DFT results

With ωB97M-V//r²SCAN+rVV10, we obtain for the reaction O-H* + MoO2Cl2 → O-MoO2Cl* + HCl at a full inhibitor layer of trimethoxy(propyl)silane (bound by Si(nPr)(OMe)3 + H* → SiC5H13O2* + CH4O; 2.8 per nm²) on amorphous SiO2 with 4.1 OH per nm² (1.45 nm² cell) (remark: not checked against measurements; one patch of a glass that a learned potential made; the slab has a lower form) a transition-state energy (relative to the separated reactants) of 0.79 eV, an activation barrier (from the adsorbed state) of 1.25 eV, a reaction energy (from the separated reactants to the adsorbed products) of 0.63 eV and a reaction energy (from the separated reactants to the separated products) of 0.37 eV.